{"formula": "La₂Rh₂In", "sg": "P4/mbm", "xc": "PBEsol", "remark": "doubtful", "density of states within about 0.2 eV of the Fermi energy [states/eV per atom]": 0.581}